Computed values

When Ba2SiGeO6 (space group Fm-3m) is calculated with PBEsol, the calculated E_g^dir is 0.280 eV.
We ran r2SCAN+D3(BJ)+SOC on Mg2HgZn2Te5 (space group R3m) and found that its electron effective mass m* is 0.11 m_0.
When AlPS3Se (space group P1) (under biaxial strain of -0.8% in the (001) plane) is calculated with r2SCAN, the V/N is 23.7 A^3/atom.
When CsAgMgTe2 (space group I-4m2) (+3% axial strain along [100] at fixed cross-section) is calculated with r2SCAN, the calculated electronic band gap is 2.07 eV.